With HSE, we obtain for La4LuBiV6O24 (I-4m2) a calculated E<sub>gap</sub> of 4.50 eV.
Calculations on a (0001)-oriented surface of MgPdO<sub>3</sub> (R-3, rhombohedral) with r2SCAN+rVV10 yield a surface energy per unit area of 1.18 J/m2.
Calculations on Ba<sub>2</sub>BiAlTe<sub>3</sub>Se<sub>2</sub> (Pnma, orthorhombic) with r²SCAN yield an incompressibility of 26 GPa.
With r2SCAN+rVV10, we obtain for the (11-24) surface of CaLaGa4 (P6/mmm) a work function φ of 3.60 eV.
Calculations on TmOs<sub>2</sub> (P6<sub>3</sub>/mmc, hexagonal) with r²SCAN yield a resistivity ρ at 300 K of 80.7 μΩ·cm.
Calculations on the (201) surface of La3RuON4 (P4/mbm) with r2SCAN+rVV10 (remark: perhaps lowered by a distortion) yield a surface energy per unit area of 0.59 J/m2.
With r²SCAN, we obtain for AcP (Fm-3m, cubic) a cell volume per atom of 31.5 Å³/atom.
With r2SCAN, for the best-conducting or the mean polarisation, we obtain for Sn<sub>4</sub>O<sub>7</sub>F (Imm2, orthorhombic) a photon energy at which the interband ε<sub>2</sub> reaches 1 for the best-conducting or the mean polarization of 5.21 eV and a lowest plasmon resonance energy (max-conductivity or avg. polarization) of 1.83 eV.
Calculations on Y<sub>3</sub>Pd<sub>7</sub>Au<sub>2</sub> (Cmmm, orthorhombic) with r²SCAN yield an enthalpy of formation of -0.89 eV/atom.
Calculations on the (10-17) surface of Sb4Se5S (R-3m) with r2SCAN+rVV10 (remark: perhaps lowered by a distortion) yield a surface energy per unit area of 0.30 J/m2.
With r2SCAN+rVV10, we obtain for VReS4 (Pbcm, #57) a total magnetic moment per atom of 0.00 μ_B/atom.
With r2SCAN+U, with HSE06's ε∞, we obtain for FeAlF<sub>5</sub> (Immm, orthorhombic) a static ε<sub>r</sub> of 6.2.
With r²SCAN, we obtain for a (11-1)-oriented surface of Rb<sub>2</sub>HgZn<sub>2</sub>GeTe<sub>6</sub> (C2/c, monoclinic) a surface energy per unit area of 0.22 J/m2.
Calculations on Co<sub>6</sub>Al<sub>5</sub>Ge (Cmmm, orthorhombic) with r2SCAN+DMFT at 600 K with a fixed double counting yield a visible light transmittance of a 10 nm metal film (DMFT) of 38 %, a band gap in the paramagnetic state (DMFT optics) of 0.0 eV, an optical spectral weight ratio SW_DMFT/SW_band (0.5 eV cutoff) of 87 %, an optical absorption coefficient α at λ = 5000 nm (DMFT) of 35.1 per μm, a R(5000 nm) from DMFT of 91 % and an α<sub>sol</sub> (flat surface, DMFT) of 49 %.
Calculations on NaLi<sub>2</sub>P (Fm-3m, cubic) with r2SCAN+rVV10 yield a proportion of the positive part of the thermal expansion coefficient α at 300 K cancelled by phonons with Grüneisen parameter γ < 0, from the r2SCAN functional of 0.00 % and a product of the modulus of elasticity E and the squared mean coefficient of linear thermal expansion at 300 K from r2SCAN with van der Waals corrections of 78.5 J/(m³ K²).
Calculations on Mn<sub>2</sub>AsF (I2<sub>1</sub>2<sub>1</sub>2<sub>1</sub>, orthorhombic) with r²SCAN yield a cell volume per atom of 16.8 Å³/atom.
Calculations on Cu<sub>2</sub>AuTaTe<sub>4</sub> (P-42m, tetragonal) with r2SCAN+rVV10 yield an incompressibility of 37 GPa.
With r²SCAN, we obtain for NaLa<sub>8</sub>LuSi<sub>6</sub>O<sub>26</sub> (P3, trigonal) a total magnetic moment per atom of 0.00 μ_B/atom.
Calculations on Fe8Co2Ga (C2/m) with r²SCAN yield a total magnetic moment per atom of 2.27 μ_B/atom.
Calculations on a (101)-oriented surface of Ta<sub>2</sub>N (P4<sub>2</sub>/mnm, tetragonal) with r²SCAN (remark: perhaps lowered by a distortion) yield a surface energy per unit area of 2.26 J/m2.
Calculations on DyThNi<sub>3</sub>P<sub>3</sub>O (P4/nmm, tetragonal) with r2SCAN, with independent particles yield a k (film, λ = 193 nm) of 1.52 and a film n at 193 nm of 2.44.
Calculations on a (111)-oriented surface of Ge<sub>7</sub>Te<sub>8</sub> (Fm-3m, cubic) with r²SCAN yield a surface energy per unit area of 0.19 J/m2.
Calculations on Cs<sub>2</sub>SbBr<sub>6</sub> (Fm-3m, cubic) with r2SCAN+rVV10 yield a shear modulus of 9 GPa and a Young modulus of 22 GPa.
Calculations on NiNb<sub>8</sub>PTe<sub>8</sub> (C2/m, monoclinic) with r2SCAN+rVV10, from the Fermi surface yield a mean plasma energy ħω_p of 1.46 eV.
Calculations on MgGa<sub>2</sub>SiAs<sub>4</sub> (I-42m, tetragonal) with r²SCAN yield a theoretical density of 4.42 g/cm3, a decomposition energy (negative if stable) of 14 meV/atom and a crystal binding energy relative to isolated atoms of 3.37 eV/atom.
With r²SCAN, we obtain for Cu5AgBe3Al (P4mm, #99) a cell volume per atom of 11.2 Å³/atom.
With QSGW with the vertex, we obtain for GeSiB5 (C2) a QP energy gap at the vertex-corrected QSGW level of 2.23 eV and a smallest direct gap in vertex-corrected quasiparticle self-consistent GW of 2.89 eV.
With r²SCAN, we obtain for Mo<sub>4</sub>OsSi<sub>3</sub> (I4/mcm, tetragonal) an enthalpy of formation of -0.31 eV/atom.
Calculations on LiAl<sub>3</sub>Si<sub>6</sub> (Pmma, orthorhombic) with r²SCAN yield a shear modulus of 59 GPa and a Young modulus of 145 GPa.
With Boltzmann equation in the hybrid HSE06, with Be's mass set to 4.5, we obtain for VFeCoBe (F-43m, cubic) (temperature: 300, mass of: Be, mass: 4.5) a κ<sub>C</sub>/(κ<sub>P</sub> + κ<sub>C</sub>) at T = 300 K (phonon BTE, HSE06, mass substitution on one element) of 0.00 %, a proportion of heat-carrying phonon scattering due to 4-phonon interactions at 300 K (Peierls-Boltzmann equation, HSE06 hybrid functional, one element assigned a different mass) of 10.0 %, a Λ<sub>50</sub>% of κ<sub>L</sub> accumulation (300 K, BTE, HSE06, one element's mass changed) of 209.2 nm, a lattice thermal conductivity along the a axis at 300 K from the Boltzmann transport equation using HSE06, with the mass of one element altered of 190.03 W/m·K, a lattice thermal conductivity along the b axis at 300 K from the Boltzmann transport equation in HSE06 with the atomic mass of one element changed of 190.03 W/m·K and a c-axis κ<sub>L</sub> at 300 K (HSE06, phonon BTE, one element's mass modified) of 190.03 W/m·K.
With PBE0, we obtain for SrAlGeO<sub>3</sub>(BO<sub>3</sub>) (P-3, trigonal) an enthalpy of formation of -2.62 eV/atom.
Calculations on BiMg<sub>2</sub>VO<sub>6</sub> (Pnma, orthorhombic) (window: 700 1400) with r2SCAN+rVV10 yield a wavenumber of the most intense Raman band in the 700–1400 cm⁻¹ region of 925 cm⁻¹, a scattering efficiency S of the strongest band at Raman shifts from 700 to 1400 cm⁻¹ of 143.5 10⁻⁹ per cm and steradian, a combined scattering efficiency of all Raman peaks from 700 to 1400 cm⁻¹ (longitudinal optical phonons omitted) of 245.6 10⁻⁹ per cm and steradian, an area of the dominant Raman band in the 700–1400 cm⁻¹ window normalised to the whole-spectrum area of 12 % and a highest Γ-point phonon frequency without LO–TO splitting of 977 cm⁻¹.